Calculated properties

formula; case; functional; remark; result
InGaZnO4 in the amorphous phase; "In atom (bonded to 5 O and 1 H; to 6 O without the defect; 1.98 Å from the defect) at an O vacancy holding two H (charge 0; as two H on metals; the missing O was bonded to 2 In and 1 Zn; nearest metals In at 2.0 Å, In at 2.4 Å, Zn at 3.2 Å, Ga at 3.3 Å and Ga at 3.6 Å)"; LAK on r2SCAN geometries; "such values missed their lab check, which had only other elements; a learned potential made the glass"; quadrupole coupling C_Q of ¹¹⁵In 217 MHz
amorphous phase of In-Ga-Zn-O with 5:1:3 cation stoichiometry; In atom (bonded to 6 O at 2.17 to 2.49 Å), defect-free, quenched sample 2; r2SCAN with semicore states; "such values missed their lab check, which had only other elements; a learned potential made the glass"; quadrupole coupling C_Q of ¹¹⁵In 232 MHz
amorphous In-Ga-Zn oxide (In:Ga:Zn = 4:2:3); "In atom (bonded to 5 O; 2.98 Å from the defect) at interstitial H (charge +1; as a hydroxyl; nearest metals In at 2.6 Å, In at 2.6 Å, In at 2.7 Å, Ga at 2.8 Å and In at 3.0 Å)"; r2SCAN meta-GGA; "such values missed their lab check, which had only other elements; a learned potential made the glass"; "quadrupole coupling C_Q of ¹¹⁵In 145 MHz; field-gradient asymmetry η 0.81"
amorphous phase of In-Ga-Zn-O with 10:1:1 cation stoichiometry; In atom (bonded to 6 O at 2.09 to 2.27 Å), defect-free, quenched sample 3; LAK on r2SCAN geometries; "such values missed their lab check, which had only other elements; a learned potential made the glass"; quadrupole coupling C_Q of ¹¹⁵In 229 MHz